formula; space group; method; remark; enthalpy of formation [eV atom⁻¹]
AgSi2As3; Cc, no. 9; DFT (r2SCAN); -; -0.02
Ta2CoRu3; R-3m; PET-OMat-S (machine-learned potential); -; -0.10
Sc2Lu2CS3; Cmmm, no. 65; DFT (LDA); doubtful: it includes the strain energy of another functional's geometry; -1.78
ThCs2I2Br4; I4/mmm, no. 139; hybrid DFT (HSE06); -; -1.94
Zn2ZrSc; Fm-3m, no. 225; DFT (r2SCAN); -; -0.34
Ni4Cr; I4/m, no. 87; optB88-vdW; doubtful: it includes the strain energy of another functional's geometry; -0.02
Ti2CoGe; Pmc21; DFT (PBEsol); -; -0.55
Ba2In5Al2Ga; P-4m2; DFT (r2SCAN); -; -0.44